DFT results

Task: estimate the DFT-PBE result for ordered Ba$_{0.5}$Sr$_{0.5}$As$_{2}$O$_{6}$ (space group #10).
Answer: average of the 6 shortest interatomic distances from the As site 1.874 Å